DFT results

[PBE+U] Be3Mn5Co4O16 (C2): average volume per atom = 9.4 Å³ per atom
[PBEsol] Ti2SeS (P-6m2): N(E) within ~0.2 eV of E_F = 0.535 states/eV per atom, average electron speed at the Fermi level = 2.527 10⁵ m/s
[HSE06@PBE] SrAgSCl (P4/nmm): calculated lowest direct band-gap energy E_dir = 2.189 eV
[PBE] TiVO4 (I-4m2): N(E) within ~0.2 eV of E_F = 0.549 states/eV per atom, DOS spin polarization near E_F = 95.45 %, highest spin magnetic moment among all atomic sites = 0.977 Bohr magnetons
[rev-vdW-DF2] BiGa3Se2Te4 (R3m), keeping the BiSb3Se2Te4 lattice: N(E) within ~0.2 eV of E_F = 0.351 states/eV per atom
[PBEsol] Hf2Ta3Nb2C7 (I4mm), +2% biaxial strain in the (001) plane: N(E) within ~0.4 eV of E_F = 0.314 states/eV per atom, energy relative to the unstrained structure = 20.14 meV per atom, average in-plane stress (tensile positive) = 13.59 GPa
[PBEsol] HfSTe, atomically thin sheet, biaxial in-plane strain ε = +1%: electron work function = 4.70 eV
[PBE] NiFe intermetallic (C2/m): smallest separation between any nickel atom and another atom = 2.466 Å
[r2SCAN] L12 TiPt3 (remark: doubtful: the k-mesh, or the interpolation on it, may be too coarse): N(E) within ~0.2 eV of E_F = 0.322 states/eV per atom
[LDA] Sc2AlP3 (scandium aluminum phosphide) (P-6m2), pressurized to 7.5 GPa: N(E) within ~0.2 eV of E_F = 0.194 states/eV per atom
[PBE+D3(BJ)] ordered InAs0.25Sb0.75 (P-43m), keeping the Ga4AsSb3 lattice: calculated lowest direct band-gap energy E_dir = 0.368 eV
[PBE] LaYAl2O6 (lanthanum yttrium aluminum oxide) (R32), (0001) biaxial strain, ε = -1%: lattice parameter along the a axis = 5.309 Å, unit cell dimension c = 13.06 Å, density = 5.902 g/cm3, ⟨d_NN⟩ = 1.991 Å, d_min(O–first shell) = 1.896 Å, maximum distance from O to its first-shell neighbors = 1.918 Å